Calculated properties

We ran HSE06 on r2SCAN+rVV10 geometries on antipolar orthorhombic (Pbca) ZrO2 with Y on 6.25% of the cation sites and Nb on 6.25% of the cation sites (clamped to the polar phase's (001) plane at -2% biaxial strain, in its own lowest orientation, one quasi-random Zr28Y2Nb2O64 cell) (remark: not checked against measurements) and found that its calculated bandgap (counting any defect levels) is 4.69 eV. When (Ca, Zr)-codoped w-AlN with Ca on 16.7% and Zr on 16.7% of cation sites (cell and ions relaxed to zero stress, single Al32Ca8Zr8N48 SQS cell) is calculated with HSE06 on r2SCAN+rVV10 geometries (remark: this method missed its lab check), the calculated bandgap (counting any defect levels) is 2.67 eV. When zinc-doped cubic rocksalt AlN (6.25% of cation sites) with a compensating nitrogen deficiency of 2.08% of the N sites (cell and ions relaxed to zero stress, single Al45Zn3N47 SQS cell) is calculated with r2SCAN+rVV10 (remark: the same calculation in HSE06 missed its lab check), the calculated bandgap (counting any defect levels) is 1.19 eV. When monoclinic ZrO2 (P21/c) alloyed with Sn at 3.12% of the metal sites (cell and ions relaxed to zero stress, single Zr31SnO64 SQS cell) is calculated with r2SCAN+rVV10 (remark: not checked against measurements), the calculated bandgap (counting any defect levels) is 4.05 eV.